{"compound": "RhPt₄Cu₇", "space_group": "No. 164", "method": "LDA", "remark": "doubtful: it includes the strain energy of another functional's geometry", "formation energy [eV atom⁻¹]": -0.06}
{"compound": "RhCu", "space_group": "No. 129", "system": "neutral Cu-on-Rh antisite (CuRh), 32 atoms per supercell", "method": "rev-vdW-DF2", "density of states within about 0.4 eV of the Fermi energy [states/eV per atom]": 0.968}